Task: estimate the HSE06 hybrid DFT result for a (11-20) film of Mg2PbS3 (about 8 Å thick (on the ordered crystal's own axes), with Sn for the outermost Pb).
Answer: CBM depth below vacuum 3.20 eV

Q: What does r2SCAN meta-GGA give for the (001) surface of Sc2TiMnSi2 (space group P-4m2) (14.1 Å film) (remark: doubtful)?
A: The surface formation energy is 1.11 J m-2.

Q: What does r²SCAN+rVV10 give for Zn substituting for Tl in TlIn5S6 (space group P21/m) (1 in 4)?
A: The calculated widest band gap in the vicinity of the Fermi level is 1.112 eV and the calculated E_LUMO − E_HOMO is 0.000 eV.

Task: estimate the HLE17 result for the (100) surface of SrAg2Te2 (space group I4/mmm) (8.4 Å film).
Answer: CBM depth below vacuum 4.04 eV

Q: What does DFT (PBEsol) give for the Co₄CuNi₈(100) surface (space group #12) (thickness t = 11.6 Å)?
A: The surface formation energy is 2.91 J m-2.

Task: estimate the r2SCAN meta-GGA result for neutral H at an interstitial site (Hᵢ) in BaIrO₆Sb (space group #149) (relative to the pure elements, supercell of 27 atoms).
Answer: formation energy E_f -0.60 eV

Q: What does r2SCAN meta-GGA give for a Cl substitutional on S (ClS) (3-fold site) in a sheet of zirconium trisulfide (Cl doping level: 8.33%) (remark: doubtful)?
A: The total spin moment m_s of the cell is 0.200 Bohr magnetons and the largest local spin magnetic moment μ_spin is 0.105 Bohr magnetons.

Task: estimate the r²SCAN+D4 result for the neutral Fr vacancy (VFr) in AgCl₆Fr₂In (space group #225) (40 atoms/cell).
Answer: largest local spin magnetic moment μ_spin 0.107 Bohr magnetons

Task: estimate the SCAN+rVV10 result for rocksalt americium phosphide.
Answer: net magnetic moment μ 3.00 Bohr magnetons per atom

Task: estimate the r2SCAN meta-GGA result for the RhTa₂(100) surface (space group #140) (thickness t = 12.5 Å).
Answer: mean NN distance 2.638 angstrom, film thickness t from the outermost nuclear positions 10.61 angstrom and shortest interatomic contact 2.588 angstrom

Q: What does HSE06 hybrid DFT give for the InLaSr(112̄0) surface (space group #194) (thickness t = 11.2 Å) (remark: doubtful: it includes the strain energy of another functional's geometry)?
A: The surface formation energy is 0.82 J m-2.

Q: What does HSE06 hybrid DFT give for a neutral Ir-on-Zn antisite (IrZn) in IrO₅SrZn (space group #15) (relative to the pure elements, supercell of 32 atoms) (remark: doubtful: it includes the strain energy of another functional's geometry)?
A: The formation energy E_f is 2.87 eV.

Task: estimate the r²SCAN+SOC result for the Au₂PdZn₆(100) surface (space group #12) (thickness t = 16.7 Å).
Answer: calculated band-gap energy 0.00 eV

Task: estimate the r²SCAN+rVV10 result for La₂Ni₄P₃ (space group #119).
Answer: mean density of states in a window of roughly ±0.2 eV centred on E_F 0.269 states/eV per atom

Task: estimate the MACE-MPA-0 (machine-learned potential) result for Ag₆Al₄CuNi₅ (space group #42).
Answer: G_H 34.91 GPa, Hill Young's modulus E_H 95.51 GPa, Γ-point frequency of the computational cell's topmost phonon branch 304.5 cm⁻¹, energy of mixing ΔE_mix (reference states: Cu₃Ag₃Al₂ and Ni₃Ag₃Al₂, both in space group Pmm2) -3.168 meV atom⁻¹, Voigt-Reuss-Hill Poisson ratio ν_VRH 0.368 and v_L (polycrystal) 4.559 km/s

Task: estimate the HISS result for a Cr substitutional on Mn (CrMn) in CoMnO₄ (space group #12) (1/6 substitution).
Answer: calculated widest band gap in the vicinity of the Fermi level 2.821 eV, calculated E_LUMO − E_HOMO 2.821 eV, total spin moment m_s of the cell 23 Bohr magnetons and largest local spin magnetic moment μ_spin 2.832 Bohr magnetons